| crystal | case | functional | remark | result |
|---|---|---|---|---|
| bixbyite In₂O₃ | Ge-N pair (Ge_In–N_O), in its lowest form at each charge | DFT-r2SCAN | not checked against measurements | V_rel (q = +3, E_F = VBM) 4.5 Å^3; relaxation volume at charge +3, Fermi level at the bottom of the conduction band 20.7 Å^3 |
| SiH(CH3)3 adsorbed on the bare (111) surface of Pd | coverage 0.95 per nm², reacted: split into SiC3H9 (on Pd) and H (on Pd), 1 Si-H bond opened | vdW-DF2 | the same calculation in r2SCAN+rVV10 missed its lab check; other products may be lower | reactive adsorption energy relative to the gas-phase molecule (negative = exothermic) -1.14 eV |
| tetragonal perovskite BaTiO₃ | Ba-site Sc (Sc_Ba) | DD-RSH-CAM | the perfect host is probably unstable at 0 K | closest scandium–oxygen distance, charge state +1 2.04 Å; magnitude of the Sc displacement from its lattice site for defect charge +1 0.94 Å; closest scandium–oxygen distance, charge state 0 2.03 Å; magnitude of the Sc displacement from its lattice site for defect charge 0 0.91 Å |
| the product complex of the gas-phase abstraction MoO2F2 + SiCl3 → MoO2F + SiCl3F | doublet | ωB97M-V//ωB97X-D3(BJ) | not checked against measurements | ΔH_298 with respect to the isolated reactants -124.1 kJ mol⁻¹ |
| a single Nb adatom on α-cristobalite SiO2(101) with 4.9 single silanols per nm² | unreacted with the surface | r²SCAN+rVV10 | this method missed its lab check; rests on an intact structure that is metastable against reacting with the surface | −E_ads, relative to the free atom (positive for stable adsorption) 1.04 eV |
| amorphous In-Zn oxide (In:Zn = 1:5) | O atom (bonded to 4 Zn; 2.93 Å from the defect) at an O vacancy (charge 0; the missing O was bonded to 4 Zn; nearest metals Zn at 1.6 Å, Zn at 1.7 Å, Zn at 1.8 Å, Zn at 2.5 Å and In at 3.0 Å) | DFT-r2SCAN | not checked against measurements; a learned potential made the glass; it may ionize in a larger cell; with the core hole its sign may differ | initial-state contribution to the O 1s binding energy shift from the average over O atoms in the defect-free film 0.43 eV; initial-state chemical shift of the O 1s XPS binding energy from the same atom's defect-free value 0.10 eV |
| β-Si₃N₄(0001) (6.0 NH₂/nm², 6.0 NH/nm²) | C atom (in C5H5Ni; bonded to H, 2 C and Ni; one of 2 alike) of the adsorbed product of the step N-H* + NiCp2 → N-Ni(C5H5)* + CpH, coverage 0.67 per nm² | r²SCAN+rVV10 | the product may have lower forms | carbon–hydrogen bond length 1.08 Å; minimum C–C bond length 1.44 Å; maximum C–C bond length 1.45 Å; carbon–nickel bond length 2.09 Å; height relative to the topmost heavy atom of the surface before adsorption 1.9 Å |
| anatase TiO₂ co-doped with 1 In and 1 Ta on Ti sites per 16 formula units | lowest arrangement found, stress-free, space group Pm | r²SCAN+rVV10 | not checked against measurements | maximum atomic displacement of O relative to its ideal position 0.20 Å |